crystal & symmetry & system & method & substitutional energy [eV] \\
\hline
tetragonal Al4 Sc1 Ti2 & I4/mmm, #139 & substitutional Zr impurity at the Ti site (Zr$_\text{Ti}$), 1/8 substitution & PET-MAD-S 1.6 (machine-learned potential) & 0.19 \\